First-principles data

With GGA-PBEsol, we obtain for neutral Vac_Ag in Rh2AgZn3 (space group No. 65) (cell size N_atoms = 24) a density of electronic states g(E) within roughly 0.4 eV on either side of the Fermi level of 0.282 states/eV per atom. Calculations on Cd_Cu in Cu2GeS3 (space group No. 44) (1 of 10 replaced) with SCAN+rVV10 yield a density of electronic states g(E) within roughly 0.4 eV on either side of the Fermi level of 0.135 states/eV per atom. With AM05, we obtain for TiNbW4N6 (space group No. 25) a density of electronic states g(E) within roughly 0.4 eV on either side of the Fermi level of 0.405 states/eV per atom. With HSE06, we obtain for neutral Vac_Zr in Zr3PtNi2Zn3 (space group No. 157) (cell size N_atoms = 27) a density of electronic states g(E) within roughly 0.4 eV on either side of the Fermi level of 0.537 states/eV per atom. With r2SCAN-L, we obtain for As_Ge (4-fold site) in Ca2Ir4InGe3 (space group No. 115) (doped with 6.67% arsenic) a density of electronic states g(E) within roughly 0.4 eV on either side of the Fermi level of 0.411 states/eV per atom. Calculations on Nb substituting for Sn in L12 Ni3Sn (space group Pm-3m) (1 in 8) with r2SCAN+SOC yield a density of electronic states g(E) within roughly 0.4 eV on either side of the Fermi level of 0.607 states/eV per atom. With r²SCAN, we obtain for neutral Vac_Sb (next to 1 Ga and 3 In) in In3GaPSb3 (space group No. 160) (cell size N_atoms = 32) a density of electronic states g(E) within roughly 0.4 eV on either side of the Fermi level of 0.138 states/eV per atom. With optB88-vdW, we obtain for RhNi3Al4 (space group No. 123) a density of electronic states g(E) within roughly 0.4 eV on either side of the Fermi level of 0.459 states/eV per atom. Calculations on MgRh4In3 (space group No. 139) with r²SCAN yield a density of electronic states g(E) within roughly 0.4 eV on either side of the Fermi level of 0.239 states/eV per atom. With vdW-DF-cx, we obtain for Mo substituting for Nb in 2H-NbSe2 (space group P63/mmc) (1 in 8) a density of electronic states g(E) within roughly 0.4 eV on either side of the Fermi level of 0.683 states/eV per atom. With r²SCAN, we obtain for neutral Va_Sn in VSnS3Te (space group No. 156) (cell size N_atoms = 24) a density of electronic states g(E) within roughly 0.4 eV on either side of the Fermi level of 0.496 states/eV per atom, a spin polarization near the Fermi level of 69.98 %, a cell spin magnetic moment of 1.02 Bohr magnetons and a highest spin moment of any atom of 1.366 Bohr magnetons. Calculations on Te_As (site 2 of 2) in B3N2As (space group No. 156) (1 of 8 replaced) with r²SCAN (remark: doubtful) yield a density of electronic states g(E) within roughly 0.4 eV on either side of the Fermi level of 0.155 states/eV per atom. With GGA-PBEsol, we obtain for Sn_Ga (9-fold site) in Hf3Co2Ga4 (space group No. 174) (doped with 25% tin) a density of electronic states g(E) within roughly 0.4 eV on either side of the Fermi level of 0.405 states/eV per atom. With HSE06, we obtain for neutral H_i in Hf2ZrCo4Si4 (space group No. 71) (cell size N_atoms = 33) a density of electronic states g(E) within roughly 0.4 eV on either side of the Fermi level of 0.390 states/eV per atom. Calculations on Cu_Mg (site 3 of 3) in Mg2Pt3Al (space group No. 65) (1 of 12 replaced) with r²SCAN yield a density of electronic states g(E) within roughly 0.4 eV on either side of the Fermi level of 0.208 states/eV per atom. With HISS, we obtain for neutral N_i in Sr2Cu4GeAs3 (space group No. 115) (cell size N_atoms = 30) a density of electronic states g(E) within roughly 0.4 eV on either side of the Fermi level of 0.237 states/eV per atom.